When WV$_2$O$_6$ in No. 136 is calculated with r2SCAN+U+rVV10, the G is 100 GPa and the E-modulus is 262 GPa.
We ran r2SCAN+rVV10 on InSbTe$_4$ in No. 12 and found that its G is 14 GPa and its E-modulus is 38 GPa.
When Co2Sn3Se3 in R-3 is calculated with DFT (r2SCAN), the G is 61 GPa and the E-modulus is 150 GPa.
We ran DFT (r2SCAN) on Nb$_4$ScC$_4$N in No. 156 and found that its G is 166 GPa and its E-modulus is 417 GPa.
When Zn$_2$HgK$_2$SiTe$_6$ in No. 15 is calculated with DFT (r2SCAN), the G is 9 GPa and the E-modulus is 24 GPa.
We ran DFT (r2SCAN) on Ir$_2$ZnSe$_4$ in No. 227 and found that its G is 45 GPa and its E-modulus is 117 GPa.
When hP12-WB$_2$ is calculated with DFT (r2SCAN), the G is 238 GPa and the E-modulus is 578 GPa.
When ZrCu (amorphous) is measured, the shear modulus is 31.3 GPa and the Young's modulus is 83.5 GPa. We ran DFT (r2SCAN) on ZrCu in Pm-3m and found that its G is 40 GPa and its E-modulus is 109 GPa.
We ran DFT (r2SCAN) on NiLiSi in No. 62 and found that its G is 32 GPa and its E-modulus is 87 GPa.
When SnTe$_2$ in No. 164 is calculated with r2SCAN+rVV10, the G is 10 GPa and the E-modulus is 25 GPa.
We ran r2SCAN+U on CuAg$_2$O$_4$ in No. 4 and found that its G is 40 GPa and its E-modulus is 104 GPa.
We ran r2SCAN+rVV10 on SrZrSe3 in Pnma and found that its G is 29 GPa and its E-modulus is 74 GPa.
We ran r2SCAN+U on NiTiB$_2$O$_6$ in No. 148 and found that its G is 100 GPa and its E-modulus is 253 GPa.
We ran DFT (r2SCAN) on CuIn2AsS2 in I-4m2 and found that its G is 27 GPa and its E-modulus is 70 GPa.
When AuNaGe$_2$Cl$_6$ in No. 205 is calculated with DFT (r2SCAN), the G is 6 GPa and the E-modulus is 14 GPa.
When V$_2$ThCaO$_8$ in No. 119 is calculated with r2SCAN+U, the G is 43 GPa and the E-modulus is 115 GPa.
When Ni$_2$CoSi$_6$ in No. 164 is calculated with DFT (r2SCAN), the G is 88 GPa and the E-modulus is 228 GPa.
When Si$_2$OS$_3$ in No. 118 is calculated with DFT (r2SCAN), the G is 20 GPa and the E-modulus is 43 GPa.
When ReTiGe in No. 189 is calculated with DFT (r2SCAN), the G is 116 GPa and the E-modulus is 297 GPa.
When In$_3$As$_2$P in No. 119 is calculated with r2SCAN+rVV10, the G is 30 GPa and the E-modulus is 78 GPa.
We ran DFT (r2SCAN) on LaBaTlSi$_3$O$_9$ in No. 2 and found that its G is 26 GPa and its E-modulus is 69 GPa.
We ran DFT (r2SCAN) on FeCaBaN$_2$ in No. 12 and found that its G is 25 GPa and its E-modulus is 66 GPa.
When Ga$_3$InSe$_4$ in No. 186 is calculated with r2SCAN+rVV10, the G is 18 GPa and the E-modulus is 46 GPa.
We ran DFT (r2SCAN) on Mo$_2$SiP in No. 187 and found that its G is 129 GPa and its E-modulus is 323 GPa.